formula & space group & functional & DOS within ~0.4 eV of EF [states/eV per atom] \\
\hline
Ba₂Pt₃ZnSi₄ & No. 115 & r2SCAN+D3(BJ)-ATM & 0.440 \\